First-principles data

formula, system, functional, remark, result
amorphous gallium-zinc oxide (1:5 Ga:Zn), "H atom (neighbours Ga at 1.58 Å (which has 3 O), Zn at 2.10 Å (2 O); nearest O at 2.77 and 2.77 Å) at an O vacancy holding two H (charge 0; as two H on metals; the missing O was bonded to 1 Ga and 3 Zn; nearest metals Zn at 1.6 Å, Ga at 2.0 Å, Zn at 2.2 Å, Zn at 2.3 Å and Ga at 3.3 Å)", LAK on r2SCAN geometries, "such values missed their lab check, which had only other elements; a learned potential made the glass", NQCC C_Q for ²H 0.069 MHz; quadrupolar asymmetry parameter η_Q 0.24
a free-standing (101) film of 8 cation layers cut from non-polar orthorhombic (Pbcn) Hf0.5Zr0.5O2, "indexed on a 4.9 × 5.7 × 5.2 Å cell, Hf and Zr in alternate planes, with 3 H2O taken up on each face per 41 Å² cell", one-shot HSE06 on r2SCAN+rVV10 orbitals and geometries, the same calculation in r2SCAN+rVV10 missed its lab check; the bare film is only metastable, "mean H2O uptake energy per molecule, relative to the adsorbate-free film (negative if downhill) -1.327 eV"
reactant complex of the gas-phase protolysis Pt(CH3)2(cod) + (CH3)2NNH2 → Pt(CH3N(CH3)NH)(CH3)(cod) + CH4, "singlet; cod: 1,5-cyclooctadiene", ωB97X-D3(BJ), -, S − S(separated reactants) at 298 K and 1 bar -166.6 J/(mol K); Hirshfeld partial charge summed over the first reactant's atoms 0.01 e
"InAlP2:Mg (P-4m2, 12.5% of In sites, [Mg] = 1.4×10²¹ cm⁻³)", "ordered alloy, neutral dopants in a periodic supercell, undoped r2SCAN lattice parameters, without SOC", TASK on r2SCAN geometries, the same calculation in HSE06 missed its lab check; the band edge that is followed isn't the host's outermost in this method, calculated Δ(E_C − E_V) of the pristine host with the same density p of jellium-compensated holes 0.064 eV